First-principles data

crystal; system; method; remark; minimum log10 ratio of the uptake rate on Ru(0001) to that on SiOCH at 350 °C; upper bound on log10 of the uptake-rate ratio, Ru(0001) to SiOCH, at 350 °C
bare Ru(0001) vs. methylated a-SiO2 as a SiOCH model (2.8 nm⁻² Si-CH3, 1.4 nm⁻² OH); "initial uptake of (1-ethyl-1,4-cyclohexadiene)(ethylbenzene)ruthenium after the inhibitor (dimethylamino)trimethylsilane (100 Pa; a full layer wherever it stays), precursor gas at 10 Pa"; transition-state theory on optB88-vdW//r2SCAN+rVV10 (no better than guessing on published processes); "r2SCAN+rVV10 missed its lab check on sticking probabilities; first steps on ideal surfaces, not a film's selectivity; one patch of a glass that a learned potential made; the limits are for a further step that takes 1 s or no time; the slab may have a lower form; this approach missed its lab check on selectivity; uptake on Ru(0001) is rough; uptake on SiOCH may be too low"; -5.0; -2.1